Q: What does HSEsol give for Ga₂O₆Sr₃ [I4/mmm]?
A: The total magnetic moment per atom is 0.00 μB/atom.